First-principles data

Formula & Space group & Method & E_form [eV per atom] \\
\hline
Na2Ag4S3 & C2/m & DFT (PBEsol) & -0.42 \\